Computed values

Formula, Space group, System, Method, Relative energy vs. the C2/m ordering with 100% heteroatomic pairs [meV atom⁻¹]
Rb4CuAgP2, C2/m, C2/m order with 33% unlike pairs, r2SCAN meta-GGA, 1.379